{"compound": "pristine W(110)", "system": "reaction MoCl5 → MoCl4* + Cl* at a full inhibitor layer of 1,2-ethanedithiol (bound by ethanedithiol → C2H5S2* + ½ H2; 3.4 per nm²), less one molecule per cell,, 1.48 nm² cell", "method": "r²SCAN+rVV10", "remark": "not checked against measurements; other bonds change too; the inhibitors move aside, over an unknown barrier", "reaction energy (from the separated reactants to the adsorbed products) [eV]": -5.95}
{"compound": "α-cristobalite SiO2(101) slab with 4.9 Si-H terminations per nm² of surface", "system": "reaction Si-H* + HfCp(NMe2)3 → Si-NMe2* + HfH(C5H5)(NMe2)2 (HfCp(NMe2)3 = (cyclopentadienyl)tris(dimethylamido)hafnium), 1.63 nm² cell", "method": "HSE06-D3(BJ)//r²SCAN+rVV10", "remark": "not checked against measurements", "reaction energy (from the separated reactants to the adsorbed products) [eV]": -0.18, "reaction energy (from the separated reactants to the separated products) [eV]": 0.00, "desorption energy of the gaseous product [eV]": 0.19}